1. Ti4SrBa5O14 [Amm2, #38], P = 3 GPa: PBEsol+U (remark: doubtful) hole effective mass (harmonic mean over directions) 1.271 m_e
2. MgP2 [Cmce, #64]: LAK (remark: doubtful: it includes the strain energy of another functional's geometry) formation energy per atom -0.4 eV/atom
3. C6H2B2Cl2Se4 [P-1, #2], (001) in-plane biaxial strain of -3%, no out-of-plane cell relaxation: HSE06+D3(BJ) electron band mass 1.14 m_e
4. GaCdAsSe [R3m, #160]: vdW-DF2 formation energy per atom -0.4 eV/atom
5. CrB-type CoY: PBEsol+DMFT max. long-lived d moment (PM state) 0.270 Bohr magnetons, highest instantaneous on-site magnetic moment of the d electrons 1.460 Bohr magnetons, quasiparticle mass enhancement 1.411
6. Ag4SiGeS6 [P1, #1], uniaxial [100] strain of +2%, laterally clamped: MACE-MPA-0 (machine-learned potential) energy relative to the unstrained structure 1.821 meV/atom, uniaxial stress σ (positive in tension) 1.286 GPa
7. Cd2Pb6TeSSe6 [I4mm, #107]: LDA (remark: doubtful: it includes the strain energy of another functional's geometry) formation energy per atom -0.5 eV/atom
8. Cu3Co2Mo3 [P-62m, #189]: MACE-MPA-0 (machine-learned potential) bulk modulus 168 GPa
9. ordered Rb0.8K0.2I [Immm, #71]: r2SCAN Debye temperature from elastic constants 116.9 K
10. SnPbS2 [Amm2, #38], at the lattice parameters of PbSnSe2: r2SCAN+SOC calculated lowest direct band-gap energy E_dir 0.991 eV
11. Te2O2SeS [Pm, #6], (001) plane strained biaxially by -2%: LDA hole effective mass (harmonic mean over directions) 0.865 m_e
12. RuRh2In3 [I4/mmm], I4/mmm order with 67% unlike pairs: PBEsol total energy with respect to the P4/mmm-ordered phase -6.620 meV/atom
13. Sn2ZnLu [P4/nmm, #129]: r2SCAN+D3(BJ) (remark: doubtful: it includes the strain energy of another functional's geometry) formation energy per atom -0.4 eV/atom
14. Al2Ir [I41/amd]: MACE-MPA-0 (machine-learned potential) elastic modulus C11 279.0 GPa, elastic modulus C12 88.19 GPa, elastic modulus C13 67.87 GPa, elastic modulus C33 218.4 GPa, elastic modulus C44 -48.38 GPa
15. Co4Mn2SiGe [P4/mmm, #123], (001) plane strained biaxially by +2%: r2SCAN magnetic moment per atom 1.3 Bohr magnetons per atom
16. SnCo2Mg [P4/mmm, #123]: MACE-MPA-0 (machine-learned potential) formation energy per atom 0.0 eV/atom
17. XeF2 [I4/mmm, #139], +0.75% uniaxial deformation along [001]: LDA hole effective mass (harmonic mean over directions) 1.134 m_e, energy relative to the unstrained structure 0.122 meV/atom, uniaxial stress σ (positive in tension) 0.427 GPa
18. Co2Pd3Fe [Pmm2], -1.5% uniaxial strain along [001]: PBEsol d_max from Co to its first coordination shell 2.825 Å
19. Mo3Sr2O8 [C2/m, #12], at the lattice parameters of Sr2Ti3O8: PBEsol (remark: doubtful: a control may not isolate what it is meant to, or may not be quite as described) DOS within ~0.4 eV of E_F 0.599 states/eV per atom
20. Sb2As2Te3 [Pm, #6], P = 6 GPa: LDA calculated band gap E_g 0.0 eV
21. PtLaGeSi [Cmcm, #63]: PBEsol formation energy per atom -1.1 eV/atom
22. AlGaInSb3 [Cm, #8], -1.5% uniaxial deformation along [001]: SevenNet-0 (machine-learned potential) volume per atom 32 Å3/atom
23. Ni2In-type CaH2 [P6_3/mmc, #194], P63/mmc starting geometry: PBEsol formation energy per atom -0.6 eV/atom [measured: CaH2 (orthorhombic, Pnma): formation enthalpy -181.5 kJ/mol]
24. YTaO4 [P2/c], on the lattice of TiTaO4: r2SCAN ⟨d_NN⟩ 1.921 Å, Y-site bond length averaged over the 6 nearest neighbours 2.238 Å
25. RhMo [P4/mmm, #123], (001) plane strained biaxially by -1.6%: MN12-SX calculated band gap E_g 0.0 eV [measured: unstrained RhMo (phase not stated): band gap 0 eV (a metal, no gap)]
26. Ir2YSi2 [P4/nmm, #129]: PBEsol DOS within ~0.2 eV of E_F 0.499 states/eV per atom
27. Mo4VNb [P2_1/m, #11]: r2SCAN shortest Nb–neighbor distance in the first coordination shell 2.733 Å, d_max from Nb to its first coordination shell 3.186 Å
28. BiNa2LaS4 [P2/m, #10]: HSE06 calculated lowest direct band-gap energy E_dir 2.879 eV
29. V2MnBaAgNaO8 [P3m1, #156]: PBEsol formation energy per atom -2.2 eV/atom
30. Hf2SrBaO6 [Fm-3m, #225]: r2SCAN formation energy per atom -3.6 eV/atom
31. ordered Hg0.25Zn0.75Se [P-4m2, #115]: Stillinger-Weber (force field) elastic modulus C44 26.40 GPa, ν (Hill average) 0.322, longitudinal wave velocity of the polycrystalline aggregate 3.892 km/s, polycrystalline transverse sound velocity 1.996 km/s, Debye temperature from elastic constants 230.6 K
32. C5H4F2OS2 [C2/c], +0.5% biaxial strain in the (100) plane: r2SCAN+D3(BJ) volume per atom 13 Å3/atom